When the NbPtAl (0 1 1) surface (Cmcm, #63) is calculated with DFT-r2SCAN, the work function Φ is 4.2 eV. We ran DFT-r2SCAN on dilute-limit Sb incorporation in naquite (iron monosilicide) and found that its Sb solution energy E_sol is 2.22 eV, its solution energy of Sb at the solubility limit is 2.22 eV, its change in supercell volume due to one Sb atom is 10.1 Å³ and its enthalpy of solution at saturation relative to that from the pure element is 0.00 eV. When potassium trithionate (K2S3O6) (Pnma, #62) is calculated with DFT-HSE06, the theoretical min. direct gap is 5.07 eV. When the (100) surface of Re3TcGa2Al2Si4 (P4mm) is calculated with DFT-r2SCAN, the work function Φ is 4.2 eV. We ran DFT-r2SCAN on ilmenite-type zinc metagermanate and found that its density is 6.25 g/cm³, its energy above the convex hull of competing phases is 16 meV per atom and its cohesive energy (E_coh) is 4.50 eV/atom. We ran DFT-r2SCAN on W2Fe7Ga3 (Immm) and found that its maximum atomic magnetic moment μ_max is 2.63 μ_B, its Js is 0.00 T, its absolute spin polarisation at the Fermi level is 0.00 % and its energy advantage of parallel spin alignment over the best alternative arrangement is -134 meV per magnetic atom. When Se5S (P1, #1) is calculated with r²SCAN+rVV10, the bulk modulus B is 15 GPa. We ran DFT-r2SCAN on the NbNiSi (0 1 3) surface (Pnma, #62) (spin polarization neglected) and found that its E_surf is 2.6 J/m².